Within HSE, a neutral Cu-on-Ru antisite defect (Cu_Ru) (site 2 of 2) in Ru2Ni3CuAl6 [P4mm] (48-atom cell) is found to have an average DOS within approximately ±0.4 eV of the Fermi level of 0.237 states/eV per atom.